Relaxed structures from a DFT study of Si on C's site next to vanadium (V, which isn't a vacancy) on Si's site in SiC (P63mc); 4H polytype, on the quasi-cubic site of C and the quasi-cubic site of Si

They can include metastable forms, forms that only their symmetry keeps from distorting, and reference structures, such as a clean host or a free molecule. Many lattices were held, and may come from another functional. Learned potentials proposed many of the starting structures, and made any amorphous part.

A supercell with the defect (79 C, 80 Si and 1 V atoms, net moment 1 μB), relaxed in HSE06:
160
Lattice="-6.1558 10.6622 0 7.6948 -2.6655 -10.0772 -12.3116 -5.3311 0" pbc="T T T"
Si -6.169 -5.293 -10.068
Si 4.567 -2.673 -10.072
Si -9.221 -0.02 -10.075
Si -7.665 2.671 -10.076
Si -10.783 2.671 -8.473
C -6.193 -5.269 -8.185
C -3.033 -5.261 -8.186
C -7.694 -2.663 -8.19
C -4.619 -2.66 -8.19
C 1.508 -2.663 -8.188
C 4.535 -2.667 -8.189
C -1.533 -2.634 -8.187
C -9.199 -0.058 -8.186
C -6.148 0 -8.188
C -3.076 -0.006 -8.186
C 0.004 0.008 -8.189
C 3.073 0.001 -8.187
C -1.543 2.636 -8.188
C -7.613 2.67 -8.185
C -4.586 2.663 -8.189
C 1.541 2.665 -8.186
C -6.153 5.334 -8.188
C -3.086 5.325 -8.191
C -0.039 5.261 -8.191
Si -0.015 -3.551 -7.561
Si -6.173 -3.526 -7.555
Si -3.06 -3.514 -7.561
Si -7.679 -0.913 -7.557
Si -4.616 -0.89 -7.563
Si -1.53 -0.874 -7.556
Si 1.532 -0.886 -7.559
Si 4.611 -0.888 -7.558
Si -6.111 1.778 -7.558
Si -3.071 1.764 -7.559
Si 0.005 1.774 -7.558
Si 3.08 1.779 -7.562
Si -7.688 4.447 -7.554
Si -4.619 4.438 -7.561
Si -1.562 4.402 -7.564
Si 1.539 4.44 -7.559
Si -3.125 7.105 -7.563
Si -4.612 -6.028 -7.518
Si -9.07 1.689 -7.527
Si -0.169 7.009 -7.519
C -7.688 -6.225 -5.666
C -9.232 -3.553 -5.667
C -6.16 -3.548 -5.659
C -3.082 -3.547 -5.667
C -10.774 -0.88 -5.666
C -7.692 -0.892 -5.66
C -4.621 -0.891 -5.668
C -1.534 -0.882 -5.651
C 1.537 -0.888 -5.656
C -6.147 1.775 -5.661
C -3.078 1.773 -5.663
C 0.002 1.775 -5.653
C -7.697 4.443 -5.658
C -4.62 4.44 -5.664
C -1.546 4.437 -5.67
C -6.162 7.107 -5.666
C -3.085 7.103 -5.671
C -12.341 1.76 -5.638
C -9.21 1.767 -5.643
C -10.773 4.473 -5.638
Si -10.768 -2.654 -5.053
Si -3.087 -0.003 -5.052
Si 3.09 -0.002 -5.055
Si -10.774 2.667 -5.076
Si -1.541 2.67 -5.052
Si -4.615 7.99 -5.054
Si -6.158 -5.322 -5.028
Si -7.695 -2.664 -5.034
Si -4.619 -2.664 -5.04
Si -1.545 -2.667 -5.05
Si -9.228 -0.004 -5.031
Si -6.156 0 -5.04
Si 0.006 0.001 -5.021
Si -7.682 2.667 -5.03
Si -4.613 2.666 -5.037
Si -9.228 5.342 -5.03
Si -6.157 5.331 -5.04
Si -3.081 5.329 -5.045
Si -0.007 5.322 -5.03
Si -1.551 7.994 -5.031
C -9.206 -5.34 -3.176
C -10.765 -2.641 -3.172
C -6.163 -0.002 -3.151
C -3.101 -0.009 -3.167
C -10.773 2.663 -3.17
C -1.542 2.684 -3.168
C -3.075 5.33 -3.156
C -7.713 7.98 -3.17
C -4.598 7.98 -3.176
C -7.696 -2.666 -3.145
C -4.619 -2.667 -3.149
C -12.313 -0.006 -3.145
C -9.233 0.003 -3.147
C 0.01 -0.004 -3.082
C -13.853 2.665 -3.145
C -7.689 2.669 -3.145
C -4.616 2.665 -3.147
C -12.307 5.331 -3.145
C -9.231 5.328 -3.146
C -6.153 5.331 -3.15
Si -10.685 -4.396 -2.552
Si -1.608 0.926 -2.572
Si -6.152 8.792 -2.555
Si -7.68 -4.443 -2.514
Si -12.307 -1.777 -2.52
Si -9.226 -1.765 -2.514
Si -6.157 -1.777 -2.518
Si -3.081 -1.782 -2.522
Si -13.85 0.888 -2.519
Si -10.773 0.891 -2.526
Si -7.696 0.893 -2.52
Si -4.633 0.889 -2.518
Si -9.236 3.549 -2.526
Si -15.386 3.554 -2.522
Si -12.307 3.552 -2.525
Si -6.154 3.556 -2.516
Si -3.082 3.563 -2.519
Si -10.767 6.217 -2.518
Si -7.697 6.207 -2.516
Si -4.609 6.212 -2.521
C -10.619 -4.359 -0.697
V -0.052 0.021 -0.678
C -1.698 0.978 -0.673
C -6.153 8.717 -0.697
C -12.308 -1.778 -0.623
C -6.155 -1.775 -0.623
C -9.218 -1.749 -0.621
C -13.849 0.889 -0.624
C -10.775 0.89 -0.628
C -7.7 0.898 -0.626
C -4.65 0.887 -0.625
C -9.238 3.543 -0.628
C -15.387 3.556 -0.624
C -12.305 3.552 -0.626
C -6.156 3.556 -0.622
C -3.089 3.573 -0.626
C -13.818 6.219 -0.622
C -10.76 6.216 -0.624
C -7.706 6.194 -0.624
C -4.606 6.205 -0.628
C -9.233 8.882 -0.626
Si -7.692 -2.665 -0.002
Si -10.75 -2.647 0.001
Si -15.389 0.004 0
Si -12.312 0.002 -0.004
Si -9.232 0.016 -0.002
Si -6.178 0.001 -0.002
Si -13.847 2.666 -0.004
Si -10.774 2.66 -0.002
Si -7.695 2.669 -0.004
Si -4.622 2.666 -0.001
Si -12.294 5.328 -0.003
Si -9.236 5.313 -0.003
Si -6.154 5.33 -0.002
Si -10.776 7.991 -0.003
Si -7.706 7.966 -0.001
